{"compound": "diamond-cubic Ge", "space_group": "Fd-3m", "system": "B on Ge's site next to N on Ge's site, at the measured lattice, charge 0, atom: Ge with 1 N at 1.96 Å and 3 Ge at 2.47 to 2.52 Å, 2.0 Å from the defect", "method": "r2SCAN meta-GGA", "ground-state q_Bader(Ge) [e]": 0.50, "change in Ge Bader charge relative to the perfect crystal [e]": 0.50}
{"compound": "substitutional defect Ni_Pt in an unsupported 1T-PtSe2 sheet one monolayer thick", "method": "HSE06 hybrid DFT", "remark": "a hybrid suits the metal reservoir poorly; a lower bound, as the guest's own compounds aren't counted; not checked against measurements", "E_f (q = 0, Pt-rich, μ_Ni = μ(fcc Ni)) [eV]": 0.91, "E_f (q = 0, Se-rich, μ_Ni = μ(fcc Ni)) [eV]": -0.64}
{"compound": "Hf0.5Zr0.5O2:Ti (6.25 cat%) in the monoclinic P21/c phase", "system": "stress-free, Hf15Zr15Ti2O64 SQS supercell, one configuration", "method": "r2SCAN+rVV10", "mean Z* of Ti [e]": 5.13, "mean Z* of Hf [e]": 5.21, "mean Z* of Zr [e]": 5.28, "mean Z* of O [e]": -2.62}
{"compound": "amorphous SiO2 surface with an OH density of 4.1 nm⁻²", "system": "HfCl4 adsorbed on a full inhibitor layer of acetic acid (bound by AcOH + OH* → C2H3O2* + H2O; 3.4 per nm²), less one molecule per cell,, 1.45 nm² supercell", "method": "transition-state theory on optB88-vdW//r2SCAN+rVV10", "remark": "not checked against measurements; one patch of a glass that a learned potential made; the slab has a lower form; with estimated vibrations", "Arrhenius activation energy for molecular desorption (250 °C) [eV]": 1.24, "log10 k_des (k_des in s⁻¹) for desorption of the intact molecule at 150 °C": 2.9, "log10 k_des (k_des in s⁻¹) for desorption of the intact molecule at 250 °C": 5.7, "log10 k_des (k_des in s⁻¹) for desorption of the intact molecule at 350 °C": 7.6}
{"compound": "reaction star-C4* → CCC* + C* on Si-terminated tetragonal WSi2(112)", "system": "star-C4: three bare carbon atoms around a fourth", "method": "r2SCAN+rVV10//rev-vdW-DF2", "remark": "the same calculation in rev-vdW-DF2 missed its lab check; the surface itself rearranges", "E_TS − E_IS, with the adsorbed reactant as initial state [eV]": 0.63}
{"compound": "the gas-phase ion-pair formation e⁻ + GaS → Ga⁺ + S⁻ + e⁻", "method": "r2SCAN-D4//ωB97X-D3(BJ)", "remark": "not checked against measurements", "thermochemical threshold at 0 K [eV]": 7.81}
{"compound": "interstitial N at the asymmetric 52.2° grain boundary (3 -4 0)/(2 -11 10) (Σ75) in fcc Cu", "system": "site ranked 82 of 90 from the most stable by a learned potential, 1.04 solute atoms per nm²", "method": "LAK + Landauer transport", "remark": "the same calculation in r2SCAN missed its lab check on pure metals' clean boundaries", "excess specific resistance relative to the clean boundary [fΩ m²]": 0.139, "area-specific resistance [fΩ m²]": 0.341, "mean reflection coefficient for electrons [%]": 28.5, "area-normalized Landauer conductance [×10¹⁵ S/m²]": 0.8344}
{"compound": "Ag", "space_group": "Fm-3m", "system": "adsorbed atomic Cl on the (111) surface, unreconstructed, with the B step (close-packed, with a triangular microfacet), on the vicinal (332) surface with terraces 13.2 Å wide, one Cl per 8.6 Å of step, with Cl at the step, in an fcc hollow, bonded to 2 Ag of the step's edge and 1 Ag of the terrace", "method": "RPBE on rescaled PBEsol geometries", "remark": "not checked against measurements", "relative energy ΔE with respect to the most favorable terrace site [eV]": -0.17}
{"compound": "diamond cubic elemental silicon", "system": "substitutional Au next to H at an interstitial site (Au_Si–H_i), charge +1, spin 1/2, about C1 symmetry, nucleus: Si with 4 Si at 2.36 to 2.37 Å, 3.8 Å from the atom with the most spin", "method": "HSE06 hybrid DFT", "remark": "the isotropic part lacks core polarization", "isotropic hyperfine interaction with the ²⁹Si nucleus [MHz]": -15.2, "²⁹Si dipolar hyperfine coupling T (A∥ = a_iso + 2T) [MHz]": -4.08}
{"compound": "a free-standing (101) film of 6 cation layers cut from tetragonal (P42/nmc) HfO2", "system": "indexed on a 3.6 × 3.6 × 5.2 Å cell, 1×2 cell, bare, doped with 2 Al for Hf and 1 O vacancy per 89 Å² cell, dopants in the outermost cation layer", "method": "LDA on r2SCAN+rVV10 geometries", "remark": "not checked against measurements", "dissolution energy of α-Al₂O₃ in the host, with monoclinic HfO2 expelled [eV per Al]": 0.689, "ΔE_vac(doped) − ΔE_vac(undoped) with ΔE_vac taken as dopant-side face minus far face [eV]": -0.13}
{"compound": "amorphous phase of In-Ga-Zn-O with 5:1:3 cation stoichiometry", "system": "O vacancy (charge +1; the missing O was bonded to 3 In and 1 Zn; nearest metals Zn at 1.9 Å, In at 2.1 Å, In at 2.2 Å, In at 2.8 Å and Zn at 3.0 Å)", "method": "HSE06 hybrid DFT", "remark": "not checked against measurements; a learned potential made the glass; it may ionize in a larger cell", "energy above the average of the two neighbouring charge states (positive values indicate a form that is never stable) [eV]": 0.72}
{"compound": "gas-phase bond fission of CBrI3 yielding CBrI2 + I", "method": "r2SCAN-D4//ωB97X-D3(BJ)", "remark": "not checked against measurements", "BDE at 0 K [eV]": 1.37}
{"compound": "wurtzite CoO(0001) with 5.7 bridging OH per nm² (a model of native cobalt oxide)", "system": "reaction MoO2Cl2 → MoO2Cl* + Cl*, in-plane cell area 1.40 nm², pressure of the gas 10 Pa", "method": "transition-state theory on optB88-vdW//r2SCAN+rVV10", "remark": "r2SCAN+rVV10 missed its lab check on sticking probabilities; includes a rearrangement of the surface; other bonds change too; this method nearly closes the oxide's gap", "Arrhenius parameter E_a for the rate constant from the adsorbed state at 250 °C [eV]": 0.57, "log10 of the first-order rate constant for reaction of the adsorbed species, in s⁻¹, at 250 °C": 7.4, "log10 of the forward rate per site in s⁻¹ at 250 °C, ignoring the reverse reaction": 4.2}
{"compound": "non-crystalline In-Ga oxide of metal composition In:Ga = 1:2", "system": "In atom (bonded to 6 O; 2.55 Å from the defect) at interstitial H (charge +1; as a hydroxyl; nearest metals Ga at 2.3 Å, In at 2.5 Å, Ga at 2.7 Å, Ga at 2.8 Å and In at 3.1 Å)", "method": "HSE06 on r2SCAN geometries", "remark": "such values missed their lab check, which had only other elements; a learned potential made the glass", "¹¹⁵In quadrupolar coupling constant C_Q [MHz]": 170}
{"compound": "monoclinic InGaZnO4 (indium gallium zinc oxide)", "space_group": "P2/m, no. 10", "system": "native Ga interstitial (Ga_i), Ga and Zn ordered in rows, charge +3, atom: Zn with 5 O at 1.89 to 2.28 Å, 2 Ga at 2.61 to 2.62 Å and 3 In at 2.70 to 2.75 Å, part of the defect", "method": "r2SCAN ΔSCF", "remark": "such values missed their lab check, which had only other elements; metastable, as the same atoms form a lower defect", "Zn 2p XPS chemical shift relative to the defect-free host [eV]": 2.04, "initial-state Zn 2p binding-energy shift with respect to the pristine crystal [eV]": 2.48, "ΔE_B(Zn 2p) due to final-state effects (vs. the pristine host) [eV]": -0.44}
{"compound": "amorphous phase of In-Ga-Zn-O with 3:1:2 cation stoichiometry", "system": "O atom (neighbours Zn at 1.90 Å (which has 4 O), In at 2.15 Å (5 O), In at 2.17 Å (6 O), In at 2.35 Å (6 O)), sample 3, generated by quenching, no defect introduced, smeared by 1 eV, energy axis anchored to the peak position measured for ZnO", "method": "r2SCAN with a full core hole", "remark": "such values missed their lab check; a learned potential made the glass", "onset energy of the oxygen K-edge NEXAFS spectrum at the 0.25 Mb level [eV]": 532.06, "center of gravity of the O K-edge absorption from 528 to 548 eV [eV]": 538.18, "1st peak energy in O K-XANES (of 2 peaks) [eV]": 533.7, "absorption peak position E_peak at the O K edge (peak 2 of 2) [eV]": 537.7}
{"compound": "F at the asymmetric 31° grain boundary (-5 -3 4)/(-3 2 1) in θ-CuAl2", "system": "lowest-energy configuration from the search, coverage 3.63 nm⁻²", "method": "r2SCAN + Landauer transport", "remark": "this method missed its lab check on pure metals' clean boundaries; the solute changed the boundary's structure; may depend on the cell's size; may not be converged", "excess specific resistance relative to the clean boundary [fΩ m²]": 0.328, "area-specific resistance [fΩ m²]": 1.33, "mean reflection coefficient for electrons arriving from the (-5 -3 4) grain [%]": 56.4, "mean reflection coefficient for electrons arriving from the (-3 2 1) grain [%]": 55.0, "area-normalized Landauer conductance [×10¹⁵ S/m²]": 0.4196}
{"compound": "tBuNH2 adsorbed on amorphous Al2O3 with 7.2 OH per nm²", "system": "coverage 0.90 × 10¹⁴ cm⁻², molecular state", "method": "ωB97M-V//r2SCAN+rVV10", "remark": "not checked against measurements; one small patch, and a learned potential made the glass; the surface is metastable, as it has a lower form", "E_ads (negative for stable adsorption) [eV]": -1.52}
{"compound": "isolated system of one neutral xenon atom and one neutral tungsten atom", "system": "state: lowest found, energy reference: free atoms", "method": "scalar-relativistic ωB97M-V", "remark": "not checked against measurements", "interaction energy ΔE_int at 0.4 Å [eV]": 8534.0, "interaction energy ΔE_int at 0.45 Å [eV]": 5909.2, "interaction energy ΔE_int at 0.5 Å [eV]": 4232.1, "interaction energy ΔE_int at 0.6 Å [eV]": 2331.5, "interaction energy ΔE_int at 0.7 Å [eV]": 1342.8, "interaction energy ΔE_int at 0.8 Å [eV]": 799.8}
{"compound": "cassiterite (tin(IV) oxide)", "system": "substitutional Ga impurity at the Sn site next to an O-site vacancy (GaSn–VO), lowest-energy configuration for each charge state", "method": "HSE06 hybrid DFT", "remark": "the supercell may bias an open shell's anisotropy; not checked against measurements", "lowest principal value of the elastic dipole tensor for q = +2, E_F = E_VBM (positive = expansive) [eV]": -18.0, "P_2 (principal elastic dipole components ordered P_1 ≤ P_2 ≤ P_3, positive = expansive), q = +2, E_F = E_VBM [eV]": -0.7, "largest elastic dipole eigenvalue at charge +2, Fermi energy at the valence-band maximum (positive if the lattice expands) [eV]": 12.9}
{"compound": "third transition state in the aqueous cleavage of the Si-As bond of SiH2(OH)-AsH2 (a cluster model of arsenic-doped silicon) by F⁻", "system": "3 further explicit waters, etchant at 1 mol/L, associative path; at this point: H transfer", "method": "B3LYP-D4/C-PCM", "interatomic distance r(Si-As) for the bond to the departing group [Å]": 4.151, "magnitude of the imaginary frequency ν‡ [cm-1]": 1026}
{"compound": "rhombohedral dibismuth tritelluride", "system": "As at an interstitial site (As_i), best-case growth conditions for incorporation, μ_As = 0 eV with the elemental standard state as zero", "method": "r2SCAN+rVV10 with HSE06 band edges", "remark": "a lower state may be missing; not checked against measurements", "formation energy with the Fermi level at midgap [eV]": 1.68}
{"compound": "wurtzite-type GaN with calcium substituted on 8.33% and titanium on 8.33% of the cation sites", "system": "zero stress, single Ga40Ca4Ti4N48 SQS, homogeneous polarization switching via the nonpolar h-BN-like phase", "method": "r2SCAN+rVV10", "remark": "this method missed its lab check; real films switch at far lower fields", "intrinsic E_c from the steepest slope of the path (forward) [MV/cm]": 33.3, "intrinsic coercive field for backward switching, from the steepest slope of the energy path [MV/cm]": 32.2}
{"compound": "reaction of Si(OH)3(OB(OH)2) with HF in water to yield B(OH)3 and SiF(OH)3", "system": "1 molar in pure water, molecules treated as undissociated, explicit solvent omitted", "method": "r2SCAN-D4/SMD//B3LYP-D4", "remark": "ωB97M-V favors borates' fluorination far too much, to judge by measurements; the continuum hydrates HF too weakly", "free energy of reaction ΔG_r (T = 25 °C) [kJ mol⁻¹]": -47.5}
{"compound": "the gas-phase reaction Al(C2H5)2(MeCp) → Al(C2H5)2 + MeCp", "method": "r2SCAN+rVV10//PBE0-D3(BJ)", "remark": "not checked against measurements", "molar reaction enthalpy at 298 K [kJ mol⁻¹]": 313.7}
{"compound": "cubic Al (aluminium)", "space_group": "Fm-3m, no. 225", "system": "In on Al's site at the 1/2⟨110⟩ edge dislocation, Burgers vector b = 1/2⟨110⟩, ξ = ⟨112⟩, glide on (111), linear defect density of 1 per 9.8 Å", "method": "DFT (PBEsol)", "shortest bond length of In at the dislocation core [Å]": 2.82, "Loewdin partial charge of the indium atom at the dislocation core [e]": -0.07, "distance r from the core center, most stable site [Å]": 1.6, "ΔV/V (Voronoi) of its most favorable site in the clean core [%]": 7.5}
{"compound": "(110) ZnF2", "system": "reaction Zn(C2H5)* + F* + C2H6(g) → Zn(C2H5)2* + HF(g) at a top Zn atom (originally bonded to 5 F), 1.65 nm² surface cell", "method": "HSE06-D3(BJ)//r2SCAN+rVV10", "remark": "not checked against measurements; a state may be metastable", "ΔE_uptake of the ligand [eV]": 2.76}
{"compound": "clean RuAl(110)", "system": "Br atom (bonded to 2 Ru of the surface; one of 2 alike) of reacted Br2 (split into 2 × Br (on Ru)), θ = 1.00 nm⁻²", "method": "PBEsol ΔSCF on r2SCAN+rVV10 geometries", "remark": "its lab check passed, but had no case like this; other products may be lower", "Fermi-referenced Br 3d5/2 XPS binding energy calibrated to a single measured peak [eV]": 69.11}
{"compound": "rock salt Al0.67Sc0.33N with Ti on 18.8% of the cation sites and compensating vacancies on 6.25% of the cation sites", "system": "stress-free, one quasi-random Al20Sc16Ti9N48 cell", "method": "r2SCAN+rVV10", "remark": "this method missed its lab check", "energy relative to the wurtzite-type (B4) structure [meV per formula unit]": -52.0}
{"compound": "amorphous phase of In-Ga-Zn-O with 2:1:3 cation stoichiometry", "system": "In atom (bonded to 4 O; 3.60 Å from the defect) at interstitial H (charge -1; as H on metal; nearest metals Ga at 1.7 Å, Zn at 2.0 Å, Zn at 2.4 Å, Zn at 2.8 Å and Zn at 3.2 Å)", "method": "HSE06 on r2SCAN geometries", "remark": "such values missed their lab check, which had only other elements; a learned potential made the glass; usually not the lowest form at this charge; the sign means little, as η is near 1", "¹¹⁵In quadrupolar coupling constant C_Q [MHz]": 222}
{"compound": "non-crystalline In-Ga oxide of metal composition In:Ga = 2:1", "system": "O atom (neighbours In at 2.10 Å (which has 5 O), In at 2.12 Å (3 O), In at 2.21 Å (5 O), In at 2.37 Å (5 O); 4.89 Å from the defect) at an O vacancy holding one H (charge 0; as H on metal; the missing O was bonded to 2 In and 1 Ga; nearest metals Ga at 1.9 Å, In at 2.2 Å, In at 2.3 Å, In at 3.4 Å and In at 3.5 Å)", "method": "HSE06 on r2SCAN geometries", "remark": "a learned potential made the glass; this form is never the stable one in HSE06", "s-projected atomic spin population (PAW sphere) [electrons]": 0.008, "p-projected spin density integrated over the atomic PAW sphere [electrons]": 0.073}
{"compound": "cubic NiAl (nickel monoaluminide)", "space_group": "Pm-3m, no. 221", "system": "F trapped at a vacancy of Al", "method": "r2SCAN+rVV10 on rescaled r2SCAN geometries", "remark": "not checked against measurements; the lone vacancy reconstructs, with one Ni atom moved from its own site to a site of Al", "log10 of the vacancy concentration per host atom required to trap 50% of the F at 100 °C": -27.8, "log10 of the vacancy concentration per host atom required to trap 50% of the F at 400 °C": -15.6, "log10 of the vacancy concentration per host atom required to trap 50% of the F at 800 °C": -9.9}